formula  space group  case  functional  remark  result  measured
ScBa2TaO6  Amm2  -  DFT-r2SCAN  -  bulk modulus 135 GPa  -
SrAuCuSi2  I-4m2  uniaxial strain ε = +0.8% along [001]  DFT-PBEsol  -  lowest optical phonon at the zone centre (negative if imaginary) 75.16 cm⁻¹  -
KLaPo2  P63/mmc  -  vdW-DF-C09  without LO-TO splitting  top optical phonon 145 cm⁻¹  -
Mn3HgTe4  Pm  -  DFT-PBEsol  not the ground state  lowest optical phonon at the zone centre (negative if imaginary) 21.94 cm⁻¹  -
SrAs  Immm  -  DFT-HSE06  -  calculated band gap 0.41 eV  -
SbAlPAs  Cc  keeping the TlAlPAs lattice  DFT-HSE06  -  calculated band gap 0.00 eV  -
PbWO5  Cm  keeping the SnWO5 lattice  AM05  -  calculated band gap 0.86 eV  -
Ba2N2Br  C2/c  uniaxial [100] strain of -2.4%, laterally clamped  DFT-PBEsol  -  density of states within about 0.2 eV of the Fermi level 0.434 states/eV per atom; energy relative to the unstrained cell 2.996 meV/atom; uniaxial stress, positive in tension -1.749 GPa  -
Cs3TaS2Po2  Fmm2  -  DFT-PBEsol  -  shear modulus (Hill average) 5.19 GPa; Young's modulus (Hill average) 13.57 GPa; Poisson's ratio (Hill average) 0.306; longitudinal speed of sound in a polycrystal 1.914 km/s; transverse speed of sound in a polycrystal 1.012 km/s  -
ordered Mg0.6Zn0.4Se  I-4m2  -  DFT-PBEsol  -  energy of formation -0.98 eV per atom  -
CaGeTe2  P4/mmm  -  DFT (LDA)  -  elastic constant C13 11.16 GPa; elastic constant C33 140.5 GPa; elastic constant C44 15.24 GPa; Poisson's ratio (Hill average) 0.260; longitudinal speed of sound in a polycrystal 4.150 km/s; transverse speed of sound in a polycrystal 2.362 km/s  -
ilmenite LN  -  +3% shear, axes [1-100] and [11-20]  DFT-HSE06  -  calculated smallest direct gap 5.515 eV; energy relative to the unstrained cell 1.805 meV/atom; shear stress 1.721 GPa  unstrained LiNbO3 (R3c): smallest direct gap 3.9 eV (single crystal, 298 K, direct transition)